Computed values

compound; space group; system; theory; frequency ω at which the normalized cumulative κ_L of 100 nm grains reaches 50% [cm^-1]; frequency ω at which the normalized cumulative κ_L of 100 nm grains reaches 90% [cm^-1]
O6SbScSr2; P2_1/c; at 600 K; r2SCAN meta-GGA; 81; 378
NaP; P212121; at 300 K; r2SCAN meta-GGA; 53; 155
KO2Sc; R-3m; at 600 K; r2SCAN meta-GGA; 138; 347
InO4P; I4_1/amd; at 300 K; r2SCAN meta-GGA; 106; 273
Mg3S2Se; Immm; at 600 K; r2SCAN meta-GGA; 96; 238
CuNi9O10; P-1; at 600 K; r2SCAN+U; 114; 249
O2SSc2; P6_3/mmc; at 300 K; r2SCAN meta-GGA; 165; 304
Hf2La2O5Te2; I4/mmm; at 300 K; r2SCAN+rVV10; 73; 292
Ca2O6RhTi; P2_1/c; at 600 K; r2SCAN meta-GGA; 94; 214
MgNiO3; R-3; at 300 K; r2SCAN+U; 153; 322
GaS5ScSr2; Cmc2_1; at 300 K; r2SCAN meta-GGA; 67; 182
As2H2KO8Sc; C2/c; at 300 K; r2SCAN meta-GGA; 86; 351
Al2Si2O7; C2/c; at 300 K; r2SCAN meta-GGA; 136; 378
CdGeLi2O4; Pmn2_1; at 300 K; r2SCAN meta-GGA; 67; 240
Ba3SSe2; P-3m1; at 300 K; r2SCAN+rVV10; 60; 97
Y6RuO12; R-3; at 300 K; r2SCAN meta-GGA; 71; 231
Eu2BN2Br; R-3m; at 300 K; r2SCAN meta-GGA; 62; 95
BaMgPSbSr; Cmc2_1; at 600 K; r2SCAN+rVV10; 49; 160
filled skutterudite Fe4P12Th; -; at 600 K; r2SCAN meta-GGA; 191; 277
Zn2Sn2As3N; C2; at 300 K; r2SCAN meta-GGA; 57; 121
Cu3In3O8; P21/c; at 300 K; r2SCAN meta-GGA; 69; 178
ordered AgGa0.5Al0.5O2; P-3m1; at 300 K; r2SCAN meta-GGA; 129; 354
O2Pb2SeSr; P2_1/m; at 600 K; r2SCAN meta-GGA; 46; 454
CaEuRb2Sb2; P-4m2; at 300 K; r2SCAN+rVV10; 30; 94
InCr(BO3)2; R-3; at 300 K; r2SCAN+U; 118; 285
Ga4AlSb5; R3m; at 300 K; r2SCAN+rVV10; 60; 116
PtGeS3; C2/m; at 600 K; r2SCAN+rVV10; 77; 156
B2CoO6Si; R-3; at 600 K; r2SCAN+U; 150; 472
BrCrO3Sr2; P4/nmm; at 300 K; r2SCAN+U+rVV10; 76; 317
CaMg5S6; C2/m; at 600 K; r2SCAN meta-GGA; 108; 252
BaCaGe; P4/nmm; at 300 K; r2SCAN meta-GGA; 67; 181
rock-salt KCl; Fm-3m; at 300 K; r2SCAN+rVV10; 83; 137